First-principles data

[PBEsol] Na6Ba2SrTe6 in R-3, rhombohedral: formation energy = -1.24 eV/atom